Simulation summary

Compound; Symmetry; Functional; Remark; Result
Ba1 Cu1 Ga2 Pd1; P4/nmm, tetragonal; PET-OMat-S (machine-learned potential); -; "G_Hill 14.40 GPa; VRH-averaged elastic modulus E 39.10 GPa; elastic constant C11 77.01 GPa; elastic constant C12 29.92 GPa; elastic constant C13 41.21 GPa; elastic constant C33 46.00 GPa"
Ca4Ag2BiSbS8; C2/m; PET-OMAD-S (machine-learned potential); -; "G_Hill 30.02 GPa; VRH-averaged elastic modulus E 77.73 GPa; maximum zone-centre phonon frequency ω_max of the modelled cell 279.2 cm^-1; ν_VRH 0.295; longitudinal sound speed in the polycrystalline material 4.740 km s⁻¹; S-wave velocity of the polycrystalline material 2.557 km s⁻¹"
LaY3LuP5; Cm; MACE-MPA-0 (machine-learned potential); -; "G_Hill 57.42 GPa; VRH-averaged elastic modulus E 141.2 GPa; maximum zone-centre phonon frequency ω_max of the modelled cell 282.5 cm^-1; ν_VRH 0.229; longitudinal sound speed in the polycrystalline material 5.598 km s⁻¹; S-wave velocity of the polycrystalline material 3.318 km s⁻¹"
Zr2Ta3Si4; P21/c; MACE-MPA-0 (machine-learned potential); -; "G_Hill 112.6 GPa; VRH-averaged elastic modulus E 282.7 GPa; ν_VRH 0.256; longitudinal sound speed in the polycrystalline material 6.109 km s⁻¹; S-wave velocity of the polycrystalline material 3.500 km s⁻¹; θ_D from elastic constants 451.8 K"
Au2 Ga2 Mg1 Sr1; P-3m1, trigonal; PET-OMat-S (machine-learned potential); -; "G_Hill 26.02 GPa; VRH-averaged elastic modulus E 67.67 GPa; elastic constant C11 121.8 GPa; elastic constant C12 63.37 GPa; elastic constant C13 28.19 GPa; elastic constant C33 65.73 GPa"
Cu1 Ga6 Pd5; Cmmm, orthorhombic; PET-OMat-S (machine-learned potential); -; "G_Hill 17.55 GPa; VRH-averaged elastic modulus E 50.24 GPa; ν_VRH 0.431; longitudinal sound speed in the polycrystalline material 3.938 km s⁻¹; S-wave velocity of the polycrystalline material 1.368 km s⁻¹; θ_D from elastic constants 187.9 K"
ordered Ta0.5Nb0.5Pd3; P-6m2, hexagonal; PET-OMat-S (machine-learned potential); -; "G_Hill 82.05 GPa; VRH-averaged elastic modulus E 216.8 GPa; maximum zone-centre phonon frequency ω_max of the modelled cell 223.6 cm^-1; mixing energy relative to NbPd3 and TaPd3 in the P63/mmc structure 0.331 meV atom⁻¹; ν_VRH 0.321; longitudinal sound speed in the polycrystalline material 5.059 km s⁻¹"
Ba4 O12 Sc2 Sn1 Ta1; I4/mmm, tetragonal; SevenNet-l3i5 (machine-learned potential); -; "G_Hill 74.06 GPa; VRH-averaged elastic modulus E 187.0 GPa; maximum zone-centre phonon frequency ω_max of the modelled cell 720.8 cm^-1; mixing energy relative to Ba2ScSnO6 and Ba2ScTaO6 in the P4/mmm structure -24.54 meV atom⁻¹; ν_VRH 0.263; longitudinal sound speed in the polycrystalline material 5.987 km s⁻¹"
Ag9 Cu1; P4/m, tetragonal; MACE-MPA-0 (machine-learned potential); -; "G_Hill 26.06 GPa; VRH-averaged elastic modulus E 70.96 GPa; elastic constant C11 112.7 GPa; elastic constant C12 65.96 GPa; elastic constant C13 76.96 GPa; elastic constant C33 101.9 GPa"
Be1 Hg3 Te4; P-43m, cubic; SevenNet-0 (machine-learned potential); -; "G_Hill 10.05 GPa; VRH-averaged elastic modulus E 27.59 GPa; elastic constant C11 44.24 GPa; elastic constant C12 32.21 GPa; elastic constant C44 14.17 GPa; ν_VRH 0.373"
Al2 Fe1 Rh3; P4/mmm, tetragonal; MACE-MPA-0 (machine-learned potential); -; "G_Hill 92.63 GPa; VRH-averaged elastic modulus E 242.0 GPa; elastic constant C11 309.3 GPa; elastic constant C12 137.3 GPa; elastic constant C13 173.6 GPa; elastic constant C33 287.7 GPa"
Mg2Mo4NiRh5; I4/mmm; MACE-MPA-0 (machine-learned potential); -; "G_Hill 79.19 GPa; VRH-averaged elastic modulus E 204.0 GPa; maximum zone-centre phonon frequency ω_max of the modelled cell 346.1 cm^-1; mixing energy relative to MgMo2Rh3 and MgMo2Ni3 in the P4/mmm structure 11.05 meV atom⁻¹; ν_VRH 0.288; longitudinal sound speed in the polycrystalline material 5.324 km s⁻¹"
In5 S2 Se1 Te2; R-3m, rhombohedral; PET-OMAD-S (machine-learned potential); -; "G_Hill 18.03 GPa; VRH-averaged elastic modulus E 48.51 GPa; elastic constant C11 77.30 GPa; elastic constant C12 42.24 GPa; elastic constant C13 41.96 GPa; elastic constant C33 64.70 GPa"
Al4 Pt2 Rh1 Ru1; P4mm, tetragonal; PET-MAD-S 1.6 (machine-learned potential); -; "G_Hill 74.20 GPa; VRH-averaged elastic modulus E 195.8 GPa; elastic constant C11 229.4 GPa; elastic constant C12 175.7 GPa; elastic constant C13 132.5 GPa; elastic constant C33 284.4 GPa"
Al9 Nb2 Ta1; C2/m, monoclinic; PET-OMat-S (machine-learned potential); -; "G_Hill 92.74 GPa; VRH-averaged elastic modulus E 223.1 GPa; ν_VRH 0.203; longitudinal sound speed in the polycrystalline material 6.874 km s⁻¹; S-wave velocity of the polycrystalline material 4.197 km s⁻¹; θ_D from elastic constants 547.4 K"
Al1 Cu2 Ga3 La2 Pt8; Pm, monoclinic; PET-OMat-S (machine-learned potential); -; "G_Hill 35.75 GPa; VRH-averaged elastic modulus E 98.17 GPa; maximum zone-centre phonon frequency ω_max of the modelled cell 301.8 cm^-1; mixing energy relative to LaPt4CuAl2 and LaPt4CuGa2 in the R-3m structure -0.483 meV atom⁻¹; ν_VRH 0.373; longitudinal sound speed in the polycrystalline material 3.706 km s⁻¹"
C1 Cr1 Na3 O7 Si1; P2_1/m, monoclinic; PBEsol; -; "G_Hill 33.45 GPa; VRH-averaged elastic modulus E 87.75 GPa; highest spin moment of any atom 2.459 μ_B; ν_VRH 0.312; longitudinal sound speed in the polycrystalline material 6.340 km s⁻¹; S-wave velocity of the polycrystalline material 3.316 km s⁻¹"
As2 S4 Sr1; P1, triclinic; r²SCAN; -; "G_Hill 9.45 GPa; VRH-averaged elastic modulus E 24.83 GPa; ν_VRH 0.314; longitudinal sound speed in the polycrystalline material 3.255 km s⁻¹; S-wave velocity of the polycrystalline material 1.696 km s⁻¹; θ_D from elastic constants 189.7 K"
Ag4Cd2SnGeS8; Pm; PET-OMAD-S (machine-learned potential); -; "G_Hill 15.43 GPa; VRH-averaged elastic modulus E 42.59 GPa; maximum zone-centre phonon frequency ω_max of the modelled cell 366.5 cm^-1; mixing energy relative to Ag2CdGeS4 and Ag2CdSnS4 in the Pmn21 structure 2.058 meV atom⁻¹; ν_VRH 0.380; longitudinal sound speed in the polycrystalline material 4.000 km s⁻¹"
Bi1 P2 Sb1 Sn2 Zn2; P1, triclinic; PET-MAD-S 1.6 (machine-learned potential); -; "G_Hill 29.14 GPa; VRH-averaged elastic modulus E 73.84 GPa; maximum zone-centre phonon frequency ω_max of the modelled cell 321.8 cm^-1; mixing energy relative to ZnSnPSb and ZnSnPBi in the Cc structure 1.257 meV atom⁻¹; ν_VRH 0.267; longitudinal sound speed in the polycrystalline material 3.979 km s⁻¹"
Al2 Ga4 S3 Te3; Cm, monoclinic; PET-OMat-S+D3(BJ) (machine-learned potential); -; "G_Hill 17.09 GPa; VRH-averaged elastic modulus E 42.16 GPa; maximum zone-centre phonon frequency ω_max of the modelled cell 449.9 cm^-1; ν_VRH 0.234"
Bi4 Mg2 Ni4 Ti1 Zr1; I-4, tetragonal; PET-OMat-S (machine-learned potential); -; "G_Hill 48.48 GPa; VRH-averaged elastic modulus E 123.5 GPa; maximum zone-centre phonon frequency ω_max of the modelled cell 233.6 cm^-1; mixing energy relative to MgZrNi2Bi2 and MgTiNi2Bi2 in the I-42d structure 3.048 meV atom⁻¹; ν_VRH 0.274; longitudinal sound speed in the polycrystalline material 4.220 km s⁻¹"
Bi1 O1 S2 Te1; P4/nmm, tetragonal; MACE-MPA-0 (machine-learned potential); -; "G_Hill 18.18 GPa; VRH-averaged elastic modulus E 48.84 GPa; elastic constant C11 114.1 GPa; elastic constant C12 74.62 GPa; elastic constant C13 35.02 GPa; elastic constant C33 42.08 GPa"
Sb2Te2Se3; C2/m; rev-vdW-DF2; -; "G_Hill 10.26 GPa; VRH-averaged elastic modulus E 25.24 GPa; maximum zone-centre phonon frequency ω_max of the modelled cell 202.4 cm^-1; ν_VRH 0.230"
C2 Cd1 N2 S2; C2/c, monoclinic; r²SCAN; -; "G_Hill 7.09 GPa; VRH-averaged elastic modulus E 18.46 GPa; ν_VRH 0.302; longitudinal sound speed in the polycrystalline material 2.960 km s⁻¹; S-wave velocity of the polycrystalline material 1.575 km s⁻¹; θ_D from elastic constants 196.4 K"
I1 O2 Pb1 Sb1; Cmcm, orthorhombic; r²SCAN; -; "G_Hill 24.10 GPa; VRH-averaged elastic modulus E 61.70 GPa; ν_VRH 0.280; longitudinal sound speed in the polycrystalline material 3.288 km s⁻¹; S-wave velocity of the polycrystalline material 1.818 km s⁻¹; θ_D from elastic constants 214.5 K"
TiTaNb2C3; R3m; PET-OMat-S (machine-learned potential); -; "G_Hill 101.6 GPa; VRH-averaged elastic modulus E 266.2 GPa; elastic constant C11 416.8 GPa; elastic constant C12 126.8 GPa; elastic constant C13 152.4 GPa; elastic constant C33 401.6 GPa"
Cd2 K2 S1 Se2; C2/m, monoclinic; PBEsol; -; "G_Hill 8.05 GPa; VRH-averaged elastic modulus E 21.41 GPa; maximum zone-centre phonon frequency ω_max of the modelled cell 335.4 cm^-1; ν_VRH 0.329; longitudinal sound speed in the polycrystalline material 2.807 km s⁻¹; S-wave velocity of the polycrystalline material 1.416 km s⁻¹"
Ba1 Cs2 Hg2 S4; C2/m, monoclinic; r²SCAN; -; "G_Hill 12.11 GPa; VRH-averaged elastic modulus E 30.74 GPa; ν_VRH 0.269; longitudinal sound speed in the polycrystalline material 2.694 km s⁻¹; S-wave velocity of the polycrystalline material 1.514 km s⁻¹; θ_D from elastic constants 157.1 K"
O4 W1 Zn2; C2/c, monoclinic; PET-MAD-S 1.6 (machine-learned potential); -; "G_Hill 41.07 GPa; VRH-averaged elastic modulus E 106.3 GPa; ν_VRH 0.295; longitudinal sound speed in the polycrystalline material 4.592 km s⁻¹; S-wave velocity of the polycrystalline material 2.477 km s⁻¹; θ_D from elastic constants 346.4 K"
Al1 Mg5 Pt6; Immm, orthorhombic; SevenNet-0 (machine-learned potential); -; "G_Hill 26.53 GPa; VRH-averaged elastic modulus E 74.46 GPa; ν_VRH 0.404; longitudinal sound speed in the polycrystalline material 3.755 km s⁻¹; S-wave velocity of the polycrystalline material 1.510 km s⁻¹; θ_D from elastic constants 203.4 K"
Ca1 O4 Sb2; C2/m, monoclinic; r²SCAN; doubtful: it relaxed to a cell whose proportions differ from the given one's by over 8%; "G_Hill 22.22 GPa; VRH-averaged elastic modulus E 53.10 GPa; ν_VRH 0.195; longitudinal sound speed in the polycrystalline material 3.453 km s⁻¹; S-wave velocity of the polycrystalline material 2.126 km s⁻¹; θ_D from elastic constants 272.8 K"